Q: What does r2SCAN+rVV10//rev-vdW-DF2 give for the elementary step Mo(NH$_2$)(PF$_3$)$_4$* → Mo(NH)(PF$_3$)$_4$* + H* on β-Mo$_2$N(001) (Mo/N termination) (remark: this method puts whole depositions too far uphill; a bond is so stretched that an adsorbate may be little more than its pieces)?
A: The energy change of the surface reaction, each species adsorbed on its own is -0.05 eV.

Q: What does RPBE//rev-vdW-DF2 give for the reaction Ni(CH2CHCH2)* → Ni* + CH2CHCH2* on Al-terminated Ni2Al3(10-11) (remark: this method puts whole depositions too far uphill)?
A: The energy change of the surface reaction, each species adsorbed on its own is 0.15 eV.

Q: What does r2SCAN+rVV10//rev-vdW-DF2 give for the reaction Al(CH3)* → Al* + CH3* on Al/Cu-terminated θ-CuAl2(101) (remark: this method puts whole depositions too far uphill)?
A: The energy change of the surface reaction, each species adsorbed on its own is -0.01 eV.

Task: estimate the r2SCAN+rVV10 result for the reaction Al-O + NH3 → Al-NH2 + H-O of one molecule with one Al-O bond in Al$_3$O$_3$N in the amorphous state (at one 1.78 Å bond picked for a low transition state and for a low product, with the attacked Al bonded to 4 O and 1 N, and the leaving O to 3 Al at angles of 131° and 134° to the bond) (remark: this method missed its lab check on reaction energies; a learned potential made the glass; other bonds change too; the search is unsure in glasses with a metal; the attacked bond doesn't fully break).
Answer: E(product) − E(empty glass) − E(free molecule) 0.06 eV

Q: What does optB88-vdW//rev-vdW-DF2 give for the dissociation of adsorbed CoF into adsorbed Co and adsorbed F on Co/Si-terminated CoSi$_2$(110) (remark: this method puts whole depositions too far uphill)?
A: The energy change of the surface reaction, each species adsorbed on its own is -2.30 eV.

Task: estimate the r2SCAN+rVV10 result for the reaction Al-O + H2O → Al-OH + H-O of one molecule with one Al-O bond in LaAlO$_3$ in the amorphous state (at one 1.75 Å bond picked as typical, with the attacked Al bonded to 4 O, and the leaving O to 2 Al and 2 La at angles of 85°, 121° and 126° to the bond) (remark: this method missed its lab check on reaction energies; a learned potential made the glass; other bonds change too; the search is unsure in glasses with a metal).
Answer: E(product) − E(empty glass) − E(free molecule) 0.17 eV

Q: What does RPBE//rev-vdW-DF2 give for the reaction HCOOH* → CHOH* + O* on Mo(110) precovered with 2.3 (EtCp) per nm² (1.75 nm² cell) (remark: not checked against measurements)?
A: The energy change of the surface reaction, each species adsorbed on its own is -0.49 eV.

Task: estimate the rev-vdW-DF2 on r2SCAN+rVV10 geometries result for the reaction Ge-O + HCl → Ge-Cl + H-O of one molecule with one Ge-O bond in GeO$_2$ in the amorphous state (at one 1.75 Å bond picked for a low transition state, with the attacked Ge bonded to 4 O, and the leaving O to 2 Ge at an angle of 128° to the bond) (remark: the same calculation in r2SCAN+rVV10 missed its lab check on reaction energies; a learned potential made the glass).
Answer: E(product) − E(empty glass) − E(free molecule) -0.36 eV

Q: What does RPBE//rev-vdW-DF2 give for the reaction HCOOH* → HCOO* + H* on Rh(100) (remark: not checked against measurements)?
A: The energy change of the surface reaction, each species adsorbed on its own is -0.50 eV.

Task: estimate the PBE0-D3(BJ) on r2SCAN+rVV10 geometries result for the reaction Si-O + HBr → Si-Br + H-O of one molecule with one Si-O bond in normal-density amorphous SiO$_2$ generated by bond switching (lowest found in a search over such bonds) (remark: the same calculation in r2SCAN+rVV10 missed its lab check on reaction energies; the glass is a bond-switching model).
Answer: E(product) − E(empty glass) − E(free molecule) -0.20 eV

Task: estimate the RPBE//rev-vdW-DF2 result for dissociation of adsorbed Al(CH$_3$)$_3$Cl into Al(CH$_3$)$_3$* and Cl* on Al-terminated NiAl(100) (remark: this method puts whole depositions too far uphill; a bond is so stretched that an adsorbate may be little more than its pieces).
Answer: energy change of the surface reaction, each species adsorbed on its own -0.33 eV

Task: estimate the RPBE//rev-vdW-DF2 result for the reaction Ir(cyclo[CH2CH2CHCHCH2CHCHCH])(EtCp)* → Ir(EtCp)* + cyclo[CH2CH2CHCHCH2CHCHCH]* on Ir(100) (remark: this method puts whole depositions too far uphill; an adsorbate's ring lies on the surface, and has nearly left its metal).
Answer: energy change of the surface reaction, each species adsorbed on its own -1.78 eV